First-principles data

C$_{6}$H$_{15}$CdN$_{9}$O$_{3}$ (space group Cc, monoclinic) / HSE / computed direct band gap: 5.99 eV / computed fundamental gap including spin–orbit effects: 5.97 eV
Ni$_{3}$Ir$_{7}$ (space group C2/m, monoclinic) / r²SCAN / C$_{44}$: 196 GPa / C$_{55}$: 127 GPa / C$_{66}$: 195 GPa / C$_{15}$: 22.3 GPa / C$_{25}$: -1.0 GPa / C$_{35}$: -39.9 GPa
Sr5Ga2As (space group I4/mcm) / r²SCAN / unsigned quadrupole coupling constant (QCC) of As: 18.6 MHz / highest zero-field quadrupole resonance frequency of the As nuclei: 9.28 MHz
Cu3O2(BO3) (space group P21/c) / HSE / computed direct band gap: 1.36 eV
TlPu(CO$_{3}$)$_{2}$ (space group C2/c, monoclinic) / r²SCAN / n-type DOS effective mass: 35 m0 / N$_{C}$ (300 K): 5.1e+21 per cm³ / splitting between the lowest CB and the next like-spin CB: 0.00 eV / DOS effective mass m*$_{DOS}$ (holes): 33 m0 / effective density of states for holes at room temperature: 4.8e+21 per cm³ / valence-band separation E$_{v1}$ − E$_{v2}$ within the VBM spin channel: 0.00 eV
Rh$_{5}$Zn$_{2}$SnB$_{2}$ (space group P4/mbm, tetragonal) / r²SCAN / distance between the nearest rhodium and boron atoms: 2.13 Å / distance between the nearest rhodium and tin atoms: 2.65 Å / distance between the nearest zinc and boron atoms: 2.71 Å
Rb2NaAlSb2 (space group Ibam) / r²SCAN+rVV10 / electron band mass: 0.62 m0
Y$_{3}$IrGe$_{3}$ (space group C2/m, monoclinic) / r²SCAN / volume-normalised absorption cross-section of a small spherical particle in water over 400–700 nm: 14 μm²/μm³ / volume-normalised absorption cross-section of a small spherical particle in water over 700–1350 nm: 7.8 μm²/μm³